Simulation summary

Crystal; System; Method; Remark; Standard deviation of the site-resolved formation energy at the valence band maximum (q = +2) [eV]
self-trapped holes (a peroxide at charge +2) in amorphous In-Ga-Zn oxide (In:Ga:Zn = 2:1:3); n-type limit (EF at the CBM), versus the ideal film; HSE06 (relaxed in HSE06); "a learned potential made the glass; not checked against measurements, and a related check on crystals missed"; 0.37
self-trapped holes (a peroxide at charge +2) in amorphous Ga-Zn oxide (Ga:Zn = 1:2); n-type limit (EF at the CBM), versus the ideal film; DFT-r2SCAN; "a learned potential made the glass; not checked against measurements, and a related check on crystals missed"; 0.47